## free-standing 2H-MoTe2 monolayer with In at the Mo site
rev-vdW-DF2 results
remark: such values missed their lab check
ε(0/+1) − Ev: -0.06 eV
Ec − ε(0/+1): 1.17 eV
vacuum-aligned ε(+1/0): -5.14 eV

## GeSi3 (P-4m2), B substituting for Ge, alloy with ordered site occupancies
r2SCAN with HSE06 band edges + a hydrogenic model with r2SCAN's band mass results
remark: this method missed its lab check
ε(−1/0) − Ev: 0.03 eV
Ec − ε(−1/0): 0.90 eV

## ferroelectric LiNbO3, Ce substituting for Li
HSE06 results
remark: less sure for a partly filled d or f shell; the carriers may be the host's own; a charge may not be stable; the host's gap is unsure; not checked against measurements
ε(+3/+4) − Ev: 0.59 eV
Ec − ε(+3/+4): 4.64 eV

## wurtzite GaN (P63mc), interstitial W, net spin 1 μB at charge +1 and 0 μB at charge 0
DD-r2SCAN results
remark: the same atoms are lower as another defect
ε(0/+1) − Ev: 3.04 eV
Ec − ε(0/+1): 0.65 eV

## polar orthorhombic HfO2 (Pca2_1), C–H complex (C_O–H_i), most stable geometry for each charge state
r²SCAN results
remark: its two charges lie on unlike sites or axes; not checked against measurements
ε(−1/+1) − Ev: 2.11 eV
dε(+1/-1)/dP, referenced to the VBM: 3 meV/GPa
shift per unit pressure of the (+1/-1) trap depth measured from the conduction band edge, EC − ET: 8 meV/GPa

## beta-Si3N4 (P6_3/m), Pd substituting for Si
G0W0@r2SCAN + r2SCAN relaxation energies results
remark: less sure for a partly filled d or f shell; a charge may not be stable; the carriers may be the host's own; the host's gap may be too narrow; a doubtful quasiparticle; not converged with the cell's size; not checked against measurements
ε(+1/+2) − Ev: 0.03 eV

## zircon-type ZrSiO4, Nb substituting for Si
r2SCAN with HSE06 band edges results
remark: less sure for a partly filled d or f shell; the host's gap may be too narrow; this method missed its lab check
ε(0/+1) − Ev: 4.81 eV
Ec − ε(0/+1): 1.63 eV
ε(−1/0) − Ev: 5.62 eV
Ec − ε(−1/0): 0.83 eV

## ferroelectric LiTaO3, Mo substituting for Li
HSE06 results
remark: less sure for a partly filled d or f shell; the host's gap is unsure
ε(+3/+4) − Ev: 2.73 eV
Ec − ε(+3/+4): 2.75 eV
ε(+2/+3) − Ev: 3.09 eV
Ec − ε(+2/+3): 2.40 eV
ε(+1/+2) − Ev: 4.33 eV
Ec − ε(+1/+2): 1.16 eV

## an adatom of O on free-standing monolayer 1T-SnS2
rev-vdW-DF2 results
remark: the same atoms are lower as another defect; such values missed their lab check
ε(0/+2) − Ev: -0.12 eV
Ec − ε(0/+2): 1.60 eV
vacuum-aligned ε(+2/0): -7.06 eV

## additional beryllium atom in the amorphous Al2O3 matrix, most stable site in each amorphous cell, cell-averaged
DD-PBE0 on r2SCAN geometries results
remark: not checked against measurements; a learned potential made the glass; a charge between them is left out, as it didn't stay on the guest
ε(0/+2) − Ev: 5.60 eV

## Si on Mo's site in free-standing monolayer MoSi2N4
r2SCAN+rVV10 results
remark: such values missed their lab check
ε(0/+1) − Ev: -0.06 eV
Ec − ε(0/+1): 1.96 eV
vacuum-aligned ε(+1/0): -5.53 eV
ε(−1/0) − Ev: 0.72 eV
Ec − ε(−1/0): 1.18 eV
vacuum-aligned ε(0/-1): -4.75 eV

## zinc-blende SiGe, Mn interstitial defect, ordered compound, not a random alloy, M_tot(q = +1) = 4 μB, M_tot(q = 0) = 3 μB
DD-r2SCAN results
remark: the spin is unsure
ε(0/+1) − Ev: 0.81 eV
Ec − ε(0/+1): 0.29 eV

## hexagonal La2O3 (P-3m1), interstitial O, in its lowest form at each charge
DD-r2SCAN results
remark: not checked against measurements
ε(−2/0) − Ev: 2.64 eV
dε(0/-2)/dP, referenced to the VBM: -16 meV/GPa
shift per unit pressure of the (0/-2) trap depth measured from the conduction band edge, EC − ET: 19 meV/GPa

## C (Fd-3m), Cu on C's site, in its lowest form at each charge
DD-r2SCAN results
ε(−2/−1) − Ev: 4.20 eV
dε(-1/-2)/dP, referenced to the VBM: 3 meV/GPa
shift per unit pressure of the (-1/-2) trap depth measured from the conduction band edge, EC − ET: 2 meV/GPa

## HfZrO4 (Pc), N interstitial defect, alloy with ordered site occupancies, energetically preferred defect structure taken separately for each charge
r²SCAN results
remark: not checked against measurements
ε(−1/0) − Ev: 1.87 eV
dε(0/-1)/dP, referenced to the VBM: -13 meV/GPa
shift per unit pressure of the (0/-1) trap depth measured from the conduction band edge, EC − ET: 26 meV/GPa

## ScAl7N8 (Cm), Ni substituting for Sc, alloy with ordered site occupancies
r2SCAN with HSE06 band edges results
remark: less sure for a partly filled d or f shell; the carriers may be the host's own; a charge may not be stable; the host's gap may be too narrow; this method missed its lab check
ε(+1/+2) − Ev: 0.38 eV
Ec − ε(+1/+2): 4.97 eV